Calculated properties

[HSE06-D3(BJ)//r²SCAN+rVV10] a-SiO2 (1.4 free OH nm⁻²), etch step (*O)2SiF2 + HF(g) → (*O)SiF3 + *OH (HF breaking the Si-O back bond, with a neighbouring group of the surface as the proton's relay; once the site has reacted with 1 HF), 1.45 nm² slab cell, reaction at the Si with starting bonds of 1.58 and 1.58 Å to F and 1.59 and 1.61 Å to O, of which the 1.61 Å one is cleaved (remark: one patch of a glass that a learned potential made; one site of one small amorphous model; the surface is metastable, as it has a lower form): theoretical pre-reaction bandgap of the thin slab with surface states = 7.12 eV, highest occupied orbital energy of the initial slab on the absolute vacuum scale = -9.14 eV, lowest unoccupied orbital energy of the initial slab on the absolute vacuum scale = -2.01 eV